rhombohedral InAlS3 (R32) was studied in N12-SX, where its theoretical direct band gap equals 2.866 eV.